Simulation summary

We ran DFT-r2SCAN on a neutral tungsten monovacancy in Ta4WRu3 intermetallic (space group I4/mmm) (32-atom supercell, referenced to the pure elements) and found that its E_form is 1.72 eV. We ran DFT-r2SCAN on a neutral Fe vacancy in CaFe2Ni3 (space group P6/mmm) (36-atom cell, from the pure elements) and found that its E_form is 1.24 eV. We ran DFT-r2SCAN on a neutral aluminum antisite on the titanium site (next to 2 Al, 4 Au and 6 Ti) in Ti5Au2Al intermetallic (space group I4/mmm) (32-atom supercell, referenced to the pure elements) and found that its E_form is -0.02 eV. When a neutral N interstitial in Au4InP10 (space group R3m) (30-atom cell, from the pure elements) is calculated with PET-OMat-S (machine-learned potential), the E_form is 1.68 eV. We ran SevenNet-0+D3(BJ) (machine-learned potential) on a neutral indium monovacancy (site 4 of 4) in ordered In0.5Ga0.5S0.375Se0.625 (space group P3m1) (48-atom supercell, referenced to the pure elements) and found that its E_form is 2.48 eV. We ran vdW-DF2 on a neutral Ru-on-Bi antisite in Zr6RuBi2 (space group P31m) (27-atom cell, from the pure elements) (remark: doubtful: it includes the strain energy of another functional's geometry) and found that its E_form is -0.24 eV. When a neutral tin monovacancy in Pd9Sn2Bi intermetallic (space group P4/mmm) (24-atom supercell, referenced to the pure elements) is calculated with PET-OMAD-S (machine-learned potential), the E_form is 3.35 eV. When the neutral copper interstitial in zirconium titanium sulfide Zr2TiS6 (space group P-3m1) (36-atom supercell, referenced to the pure elements) is calculated with BEEF-vdW (remark: doubtful: it includes the strain energy of another functional's geometry), the E_form is 0.19 eV. When a neutral germanium monovacancy (site 2 of 4) in Ge2Si (space group C2) (Si-rich environment, 24 atoms per supercell) is calculated with WC (remark: doubtful: it includes the strain energy of another functional's geometry), the E_form is 2.40 eV. We ran SevenNet-l3i5 (machine-learned potential) on a neutral silicon antisite on the magnesium site in magnesium nickel silicide MgNiSi (space group I4/mmm) (30-atom supercell, referenced to the pure elements) and found that its E_form is 0.42 eV. When the neutral boron interstitial in strontium manganese iron oxide Sr2MnFeO6 (space group P4/mmm) (40-atom supercell, referenced to the pure elements) is calculated with DFT-r2SCAN, the E_form is -2.10 eV. We ran r²SCAN+D4 on a neutral Sb vacancy (site 1 of 2) in Sr2Sb2O7 (space group Imma) (44-atom cell, from the pure elements) and found that its E_form is 14.65 eV. When a neutral mercury antisite on the tellurium site (next to 2 Cd and 2 Hg) in beryllium cadmium mercury telluride BeCd2HgTe4 (space group Pmm2) (32-atom supercell, referenced to the pure elements) is calculated with DFT-HSE06 (remark: doubtful: it includes the strain energy of another functional's geometry), the E_form is 1.94 eV. When a neutral Cu interstitial in LaHCl2 (space group R3m) (28-atom cell, from the pure elements) is calculated with PBEsol+D3(BJ) (remark: doubtful: it includes the strain energy of another functional's geometry), the E_form is 2.99 eV. When a neutral zinc monovacancy (next to 6 Sc and 3 Zn) in ScZn2 intermetallic (space group P-62m) (Sc-rich environment, 27 atoms per supercell) is calculated with r²SCAN+D3(BJ), the E_form is 0.99 eV. When a neutral iridium monovacancy in Y3Ir2Ga9 intermetallic (space group C2/m) (28-atom supercell, referenced to the pure elements) is calculated with DFT-r2SCAN, the E_form is 1.22 eV.